PBE0-D3(BJ)//ωB97X-D3(BJ) gives gaseous Mo(CO)(N2) (name: carbonyl(dinitrogen)molybdenum) (remark: a ground state's spin is unsure) a vertical ionization energy of 6.76 eV.